| compound | symmetry | system | functional | remark | result |
|---|---|---|---|---|---|
| Sc6RuP2 | P-62m | (10-10) surface, 12.4 Å film | LDA | - | density of states N(E) averaged over approximately E_F ± 0.2 eV 1.016 states/eV per atom |
| (010)-oriented Cl2CsFHg surface | P21/m | 6.7 Å slab | sX-LDA | doubtful: the cells may differ in a second way, such as a distortion that only some of them made, so their differences needn't come from the stated change | electron affinity (EA) 3.18 eV |
| Ba9LaAu4Bi2 | C2/m | far pair | PET-MAD-S 1.6 (machine-learned potential) | - | E(pair) − E(isolated defects) -0.067 eV |
| Cu5Pt7 | Pmm2 | cobalt on the platinum site (site 5 of 5), 4.76% Co-doped | r2SCAN | - | unit-cell edge length a 2.718 Å; b 8.093 Å; lattice parameter c 7.508 Å; doped-site bond distance d_avg, averaged over the 12 nearest neighbours 2.695 Å; atomic volume change ΔΩ/Ω_0 -0.609 % |
| iron monoaluminide | Pm-3m | gallium on the aluminum site, substitution level 1/16 | r2SCAN | doubtful: the cells may be in different spin or electronic states, so their differences needn't come from the stated change | density of states N(E) averaged over approximately E_F ± 0.4 eV 0.625 states/eV per atom; spin polarisation of the electronic states near the Fermi level -33.36 %; total spin magnetic moment of the cell 10.69 μB; largest single-site spin moment (m_max) 2.033 μB |
| (110)-oriented Al3Rh2Ti surface | P4/mmm | 8.3 Å slab | r2SCAN+SOC | - | theoretical energy gap 0.00 eV |
| C3TaTi3 | Cmcm | - | r2SCAN | - | mean atomic volume 11.6 A^3/atom |
| C2CrO6Tl | R-3 | neutral missing carbon atom, 30-atom simulation cell, with respect to the elemental phases | vdW-DF-C09 | doubtful: it includes the strain energy of another functional's geometry | ΔE_f 3.04 eV |
| Cd3K3Na3Pb2S12Sn | C2 | - | HSE06 | - | absorption edge at α = 10 μm⁻¹ 2.857 eV; optical reflectance for 589 nm light 16.95 %; refractive index at 589 nm 2.400; imaginary part of the refractive index at 589 nm 0.000; refractive index at 193 nm 2.163; imaginary part of the refractive index at 193 nm 1.444 |
| Sr2Au3Al6 | P31m | - | HSE12s | - | density of states N(E) averaged over approximately E_F ± 0.4 eV 0.353 states/eV per atom |
| Sr6Pt2Pd | - | (10-10) film, about 13 Å thick (on the ordered crystal's own axes), with Ni for the outermost Pt | r2SCAN | - | workfunction 2.60 eV |
| (110)-oriented N5TaY4 surface | I4 | 21.1 Å slab | r2SCAN | - | density of states N(E) averaged over approximately E_F ± 0.2 eV 0.321 states/eV per atom |
| YRuSi | P4/nmm | neutral Y-on-Ru antisite, 24-atom cell, from the pure elements | MACE-MPA-0 (machine-learned potential) | - | ΔE_f 2.38 eV |
| ordered Cd0.8Zn0.2S | I-4 | arsenic on the sulfur site (next to 4 Cd), substitution level 1/15 | vdW-DF | - | total spin magnetic moment of the cell 0.999 μB; largest single-site spin moment (m_max) 0.437 μB |
| Mg3Y | Pm-3m | neutral yttrium-on-magnesium antisite defect, calculated in a cell of 32 atoms | r2SCAN | - | density of states N(E) averaged over approximately E_F ± 0.4 eV 0.735 states/eV per atom |
| Pd3Ni7 | C2/m | - | PBEsol+DMFT | - | largest paramagnetic-state d-shell local moment at long times 0.473 μB; maximum short-time (τ = 0) d-shell moment 1.048 μB; quasiparticle mass enhancement 2.674 |
| L12 AgPt3 | Pm-3m | iridium on the silver site, substitution level 1/8 | r2SCAN | - | density of states N(E) averaged over approximately E_F ± 0.4 eV 0.917 states/eV per atom |
| AuLa2Pd3Sb4 | P-4m2 | neutral missing antimony atom (site 1 of 3), calculated in a cell of 30 atoms | HSE12s | - | density of states N(E) averaged over approximately E_F ± 0.4 eV 0.312 states/eV per atom |
| Cu2SiTe4 | P-42m | silver on the copper site, substitution level 1/8 | PBEsol | - | substitutional energy 0.19 eV |
| MoN2Ta2W | P4mm | - | r2SCAN | - | mean atomic volume 12.4 A^3/atom |
| AlFe2Zn | P4/mmm | - | r2SCAN | - | K_0 118 GPa |
| Ca2PdPtO6 | P312 | - | PBEsol | - | mean atomic volume 13.5 A^3/atom |
| Cu2HgS4Sn | I-42m | nickel on the copper site, substitution level 1/8 | r2SCAN | - | total spin magnetic moment of the cell 1.075 μB; largest single-site spin moment (m_max) 0.808 μB |
| Hf2Mo3N6Ti | P1 | - | HSE06 | - | density of states N(E) averaged over approximately E_F ± 0.4 eV 0.215 states/eV per atom |
| AlLa | Cmcm | cadmium on the aluminum site (10-fold site), substitution level 1/16 | PET-OMat-S (machine-learned potential) | - | substitutional energy 0.36 eV |
| AgSe2Y | P-3m1 | - | HSE06 | - | theoretical energy gap 1.97 eV |
| CdCs2S2 | Ibam | - | PBEsol | - | theoretical widest DOS gap near the Fermi level E_F 2.342 eV; theoretical E_LUMO − E_HOMO 2.342 eV |
| Ag2Si2Y | I4/mmm | neutral nitrogen in an interstitial position, calculated in a cell of 25 atoms | PBEsol | - | density of states N(E) averaged over approximately E_F ± 0.4 eV 0.251 states/eV per atom |
| Be2SSe | I-42d | Sb substituting for S, 1 in 8 | r2SCAN+rVV10 | doubtful | total spin magnetic moment of the cell 0.333 μB; largest single-site spin moment (m_max) 0.094 μB |
| AuCu2Y3 | P4/mmm | - | r2SCAN | - | elastic stiffness constant C44 35.13 GPa |
| Cu3FeO6 | Cmmm | nitrogen on the oxygen site (4-fold site), substitution level 1/18 | r2SCAN+rVV10 | not the ground state | density of states N(E) averaged over approximately E_F ± 0.4 eV 0.356 states/eV per atom; spin polarisation of the electronic states near the Fermi level -19.55 %; total spin magnetic moment of the cell 15.97 μB; largest single-site spin moment (m_max) 3.328 μB |
| Ta4Co3 | P6/mmm | neutral Ta vacancy (15-fold site), 28-atom cell | HSE06 | - | density of states N(E) averaged over approximately E_F ± 0.4 eV 0.517 states/eV per atom |